First-principles data

With transition-state theory on rev-vdW-DF2//r2SCAN+rVV10, we obtain for the reaction C2H5S* + H2O → EtSH + OH* at a full inhibitor layer of ethanethiol (bound by EtSH → C2H5S* + ½ H2; 6.3 per nm²) on Ru (0001), bare (1.57 nm² supercell, gas pressure 10 Pa) (remark: r2SCAN+rVV10 missed its lab check on layers' densities and losses; no saddle was found; the loss may only thin the layer) a log10 of the net rate per site in s⁻¹, ignoring competing reactions (150 °C) of -8.9, a log10 of the net rate per site in s⁻¹, ignoring competing reactions (250 °C) of -7.0, a log10 of the net rate per site in s⁻¹, ignoring competing reactions (350 °C) of -5.6 and a log10 of the net rate per site in s⁻¹, ignoring competing reactions (450 °C) of -4.6.

Calculations on a free pair of neutral palladium and hafnium atoms (lowest electronic state found, relative to the separated-atom limit) with scalar-relativistic MP2 (remark: not checked against measurements; lacks spin-orbit coupling, which matters here; less sure, as one determinant describes the pair poorly) yield an interaction energy (1.2 Å apart) of 81.17 eV.

With rev-vdW-DF2, we obtain for Co(0001) with adsorbed N<sub>2</sub>O (remark: this method missed its lab check; some starts fell apart, so it may be short-lived) an adsorption energy (negative if bound) of -0.82 eV and a formation energy (against NH3(g), H2O(g) and H2(g)) of 3.57 eV.

Calculations on Bi on In's site in bixbyite In2O3 (Ia-3) (on the In site with 6 O neighbours at a mean 2.19 Å, net spin 1 μB at charge +1 and 0 μB at charge 0) with HISS (remark: such barriers missed their lab check, and real ones can be far lower) yield a classical capture barrier from the configuration-coordinate curves (electron capture at charge +1) of 0.07 eV and a Marcus capture barrier (electron capture at charge +1) of 0.06 eV.

With r2SCAN, we obtain for O_i in a-In-Zn-O (In:Zn = 1:5) (site that forms a peroxide in charge state 0, with one O bonded to Zn at 2.05 Å and In at 2.39 Å and the other to Zn at 2.03 and 2.22 Å) (remark: a learned potential made the glass; not checked against measurements, and a related check on crystals missed; the RPA puts such levels lower in energy; one site in one model) a transition level below conduction band (0/-2) of 0.27 eV.

With rev-vdW-DF2, we obtain for the intermediate state of parallel-stacked bilayer InSe midway between the AbbA BccB and AbbA CaaC configurations (stacking listed bottom to top, anions in uppercase, symmetric dual-gate doping, electronic temperature 300 K, fixed atomic positions) (remark: not checked against measurements) an electronic free energy relative to AbbA BccB stacking with 3×10¹³ holes per cm² of 19.81 meV per unit cell, an electronic free energy relative to AbbA BccB stacking with 1×10¹³ holes per cm² of 19.92 meV per unit cell, an electronic free energy relative to AbbA BccB stacking with 0.3×10¹³ holes per cm² of 19.87 meV per unit cell, an electronic free energy relative to AbbA BccB stacking with no carriers of 19.84 meV per unit cell, an electronic free energy relative to AbbA BccB stacking with 0.3×10¹³ electrons per cm² of 19.86 meV per unit cell and an electronic free energy relative to AbbA BccB stacking with 1×10¹³ electrons per cm² of 19.85 meV per unit cell.

With RPBE + dilute-defect thermodynamics, we obtain for ZrSi2 (Cmcm) (0.2 at.% excess Zr) (remark: the same calculation in r2SCAN missed its lab check on diffusion in compounds) an effective activation energy at 300 °C of diffusion by the Si vacancy, formation plus migration (along c) of 0.34 eV, an effective activation energy at 300 °C of diffusion by the Zr antisite-vacancy pair, formation plus migration (along c) of 1.77 eV and an effective activation energy at 300 °C of diffusion by the Si interstitial, formation plus migration (along c) of 4.74 eV.

Calculations on B<sub>4</sub>Ti<sub>3</sub> (Immm) with RPBE (remark: not checked against measurements) yield a ballistic conductance per area (across the (111) plane) of 0.606 ×10¹⁵ S/m² and a ballistic conductance per area (mean over all planes) of 0.532 ×10¹⁵ S/m².